Computed values

Task: estimate the PBEsol result for Ag$_{2}$CuSn$_{3}$ [R$\bar{3}$c, no. 167].
Answer: formation energy from the elements 0.00 eV/atom

Q: What does PBEsol give for CoNbSi [P4/nmm, no. 129]?
A: The formation energy from the elements is -0.75 eV/atom.

Q: What does PBEsol give for Pt2In3Ga [Pn-3m]?
A: The formation energy from the elements is -0.48 eV/atom.

Task: estimate the PBEsol result for CGeSi$_{4}$Sn$_{2}$ [Pm, no. 6].
Answer: formation energy from the elements 0.31 eV/atom

Task: estimate the MACE-MPA-0 (machine-learned potential) result for Br$_{2}$Cl$_{4}$Cs$_{2}$Ru [I4/mmm, no. 139].
Answer: formation energy from the elements -1.33 eV/atom

Task: estimate the LDA result for CrF$_{8}$Mn$_{2}$Sr [Cmmm, no. 65] (remark: not the ground state; doubtful: it includes the strain energy of another functional's geometry).
Answer: formation energy from the elements -2.74 eV/atom

Q: What does PBEsol give for C$_{4}$Ge$_{2}$Si$_{3}$Sn$_{3}$ [Cm, no. 8]?
A: The formation energy from the elements is 0.52 eV/atom.

Q: What does MS0 give for CdHg$_{11}$S$_{12}$ [Pm, no. 6] (remark: doubtful: it includes the strain energy of another functional's geometry)?
A: The formation energy from the elements is -0.18 eV/atom.

Task: estimate the HSE06 result for MoNbSi$_{2}$V [Cmmm, no. 65].
Answer: formation energy from the elements -0.56 eV/atom

Q: What does LDA give for Mo$_{2}$TaTi$_{2}$ [R$\bar{3}$m, no. 166]?
A: The formation energy from the elements is -0.16 eV/atom.

Q: What does r2SCAN+D3(BJ) give for Ga$_{5}$InSe$_{3}$Te$_{3}$ [Cm, no. 8]?
A: The formation energy from the elements is -0.52 eV/atom.

Task: estimate the optPBE-vdW result for Co$_{4}$Fe [P$\bar{6}$m2, no. 187] (remark: doubtful: it includes the strain energy of another functional's geometry).
Answer: formation energy from the elements 0.07 eV/atom

Task: estimate the r2SCAN+SOC result for BiSb$_{3}$Se$_{6}$ [P2$_{1}$/m, no. 11] (remark: doubtful: it includes the strain energy of another functional's geometry).
Answer: formation energy from the elements -0.27 eV/atom

Task: estimate the PBEsol result for SrZnO2 [P3121].
Answer: formation energy from the elements -2.13 eV/atom

Q: What does OFR2 give for GeNb$_{3}$Ta$_{2}$ [Cmmm, no. 65] (remark: doubtful: it includes the strain energy of another functional's geometry)?
A: The formation energy from the elements is -0.15 eV/atom.

Task: estimate the PBEsol result for BaIrO$_{4}$ [C2/c, no. 15].
Answer: formation energy from the elements -1.50 eV/atom

Q: What does r2SCAN+rVV10 give for Ni$_{2}$YZn$_{4}$ [I4/mmm, no. 139]?
A: The formation energy from the elements is -0.30 eV/atom.

Task: estimate the HSE06 result for Sc2InN [Cmcm] (remark: doubtful: it includes the strain energy of another functional's geometry).
Answer: formation energy from the elements -1.23 eV/atom

Task: estimate the SOGGA result for Ag$_{2}$Ba$_{3}$CuIn$_{3}$Mg$_{6}$ [Fmm2, no. 42] (remark: doubtful: it includes the strain energy of another functional's geometry).
Answer: formation energy from the elements -0.19 eV/atom

Task: estimate the MACE-MPA-0 (machine-learned potential) result for C$_{2}$V$_{3}$ [Cmcm, no. 63].
Answer: formation energy from the elements -0.52 eV/atom

Q: What does AM05 give for Sc3Rh4Zn [R-3m] (remark: doubtful: it includes the strain energy of another functional's geometry)?
A: The formation energy from the elements is -0.89 eV/atom.

Task: estimate the PBEsol result for Sc4InSnC2 [P-6m2].
Answer: formation energy from the elements -0.68 eV/atom

Q: What does vdW-DF2 give for HgMgSeTe$_{3}$Zn$_{2}$ [P1, no. 1] (remark: doubtful: it includes the strain energy of another functional's geometry)?
A: The formation energy from the elements is -0.50 eV/atom.

Q: What does r2SCAN+rVV10 give for Al$_{2}$MnO$_{8}$W [Cmmm, no. 65]?
A: The formation energy from the elements is -2.67 eV/atom.

Q: What does TM give for CaBiTe2Br [C2/m] (remark: doubtful: it includes the strain energy of another functional's geometry)?
A: The formation energy from the elements is -1.06 eV/atom.

Q: What does PET-OMat-S (machine-learned potential) give for LaPdIn4 [Cmcm]?
A: The formation energy from the elements is -0.55 eV/atom.

Task: estimate the PBEsol result for Fe$_{3}$Hf$_{4}$V$_{3}$W$_{2}$ [R$\bar{3}$m, no. 166].
Answer: formation energy from the elements -0.17 eV/atom

Task: estimate the rVV10 result for Br$_{6}$ReTl$_{2}$ [C2/m, no. 12] (remark: not the ground state).
Answer: formation energy from the elements -0.82 eV/atom

Q: What does PBEsol+D3 give for ordered In$_{0.5}$Al$_{0.5}$Cl$_{3}$ [C2, no. 5] (remark: doubtful: it includes the strain energy of another functional's geometry)?
A: The formation energy from the elements is -1.55 eV/atom.

Q: What does rSCAN give for Al$_{3}$BIr$_{6}$Y$_{2}$ [P$\bar{6}$m2, no. 187] (remark: doubtful: it includes the strain energy of another functional's geometry)?
A: The formation energy from the elements is -0.82 eV/atom.

Q: What does r²SCAN give for SrCaPtAl [R3m]?
A: The formation energy from the elements is -0.72 eV/atom.

Task: estimate the HSE06+D3(BJ) result for InGaSe3 [C2/m] (remark: doubtful: it includes the strain energy of another functional's geometry).
Answer: formation energy from the elements -0.58 eV/atom